Simulation summary

1. YRhCuGe2 (#119): r2SCAN meta-GGA states at the Fermi level per eV per atom of its element (Y 4d) 0.87, states at the Fermi level per eV per atom of its element (Rh 4d) 1.08, states at the Fermi level per eV per atom of its element (Cu 3d) 0.23, states at the Fermi level per eV per atom of its element (Ge 4s) 0.046, states at the Fermi level per eV per atom of its element (Ge 4p) 0.40
2. CaPaAsO2 (#107): r2SCAN + SOC valence spin splitting 100 meV, valence spin splitting coefficient α 1.3 eV Å, conduction spin splitting 190 meV, conduction spin splitting coefficient α 1.7 eV Å
3. Sc5Pd4Al (#123): r2SCAN meta-GGA formation energy -0.82 eV per atom
4. DyPt2Ge2 (#129): r2SCAN meta-GGA unscreened plasma energy of free electrons 4.94 eV, least unscreened plasma energy over polarisations 3.75 eV, lowest plasmon 16.03 eV, plasmonic quality −ε1/ε2 at 633 nm 0.31, sunlight absorbed by an opaque piece 42 %, daylight through a 10 nm film 39 %
5. Cs3VS4 (Pnma): r2SCAN+rVV10 nearest neighbours (V–S) 2.14 Å, nearest neighbours (Cs–S) 3.43 Å
6. Hf2Ta2C3 (C2/m): r2SCAN meta-GGA mean interband ε2 from 800 to 2500 nm 35
7. Pd6SnTe (P4/mmm): r2SCAN meta-GGA unscreened plasma energy of free electrons 3.82 eV, least unscreened plasma energy over polarisations 3.31 eV, lowest plasmon 20.98 eV, plasmonic quality −ε1/ε2 at 633 nm 0.22, sunlight absorbed by an opaque piece 38 %, daylight through a 10 nm film 18 %
8. PdPtAgB (#160): r2SCAN meta-GGA field gradient Vzz (B) 0.38 ×10²¹ V/m², field gradient's asymmetry (B) 0.00, quadrupole coupling size (B) 0.376 MHz, highest NQR line (B) 0.188 MHz
9. LaYIn2 (Pmmm): r2SCAN meta-GGA (remark: metallic, and in good metals electrons carry most of the heat) bulk over shear modulus 1.86, longitudinal sound speed 3.77 km/s, transverse sound speed 2.11 km/s, mean sound speed 2.35 km/s, Debye temperature 229 K, minimum lattice thermal conductivity 0.48 W/(m K)
10. Sr3LaMnCrO8 (#38): r2SCAN+U electrons per atom (filled shells, La 5d) 1.2, band centre from the valence band top (filled shells, La 5d) -3.14 eV, electrons per atom (filled shells, La 4f) 0.2, band centre from the valence band top (filled shells, La 4f) -2.33 eV, electrons per atom (filled shells, Mn 3d) 4.8, band centre from the valence band top (filled shells, Mn 3d) -4.69 eV
11. Cs6MgBr8 (Fm-3m): r2SCAN+rVV10 field gradient Vzz (Cs) 7.70 ×10²¹ V/m², field gradient's asymmetry (Cs) 0.62, quadrupole coupling size (Cs) 0.639 MHz, highest NQR line (Cs) 0.131 MHz, field gradient Vzz (Mg) 0.00 ×10²¹ V/m²
12. CrV2O6 (#12): r2SCAN+U mean Bader charge (Cr) 1.91 e, mean Bader charge (V) 2.29 e, mean Bader charge (O) -1.08 e
13. Ac2FePuO8 (P-1): r2SCAN+U formation energy -2.82 eV per atom
14. InSn3Bi (#62): r2SCAN+rVV10 band centre from the Fermi level (filled shells, Sn 5p) -3.23 eV, electrons per atom (filled shells, Bi 6s) 1.8, band centre from the Fermi level (filled shells, Bi 6s) -10.80 eV, electrons per atom (filled shells, Bi 6p) 3.1, band centre from the Fermi level (filled shells, Bi 6p) -2.77 eV
15. AgCuPd2F8 (C2/m): r2SCAN+U nearest neighbours (Cu–F) 1.90 Å, nearest neighbours (Pd–F) 1.96 Å, nearest neighbours (Ag–F) 2.21 Å
16. Ba2CuPaS5 (Cmc21): r2SCAN+rVV10 formation energy -1.91 eV per atom
17. SrRh2GeP (#107): r2SCAN meta-GGA absorption of a small sphere in water (400 to 700 nm) 20 μm²/μm³, absorption of a small sphere in water (700 to 1350 nm) 7.2 μm²/μm³
18. Zr3Cu4Ga4 (#71): r2SCAN meta-GGA electrons per atom (filled shells, Ga 4p) 2.7, band centre from the Fermi level (filled shells, Ga 4p) -2.62 eV
19. InTe3 (Cmcm): r2SCAN+rVV10 elastic constant (C44) 12.1 GPa, elastic constant (C55) 38.4 GPa, elastic constant (C66) 6.0 GPa
20. Sc6IrPd5 (#65): r2SCAN meta-GGA elastic constant (C11) 190 GPa, elastic constant (C12) 91.9 GPa, elastic constant (C13) 107 GPa, elastic constant (C22) 189 GPa, elastic constant (C23) 107 GPa, elastic constant (C33) 172 GPa
21. Y2Ni2O7 (#227): r2SCAN+U field gradient Vzz (Y) -13.4 ×10²¹ V/m², field gradient's asymmetry (Y) 0.00, field gradient Vzz (Ni) 1.96 ×10²¹ V/m², field gradient's asymmetry (Ni) 0.00, quadrupole coupling size (Ni) 7.66 MHz, highest NQR line (Ni) 3.83 MHz
22. CsLiPuBr5 (#15): r2SCAN+U magnetisation 0.19 T
23. Sr2Au3GaSn4 (#115): r2SCAN meta-GGA states at the Fermi level 0.32 per eV per atom
24. Mn2Ni9Ge (#123): r2SCAN meta-GGA unscreened plasma energy of free electrons 4.85 eV, least unscreened plasma energy over polarisations 4.68 eV, lowest plasmon 12.75 eV, plasmonic quality −ε1/ε2 at 633 nm 0.15, sunlight absorbed by an opaque piece 37 %, daylight through a 10 nm film 17 %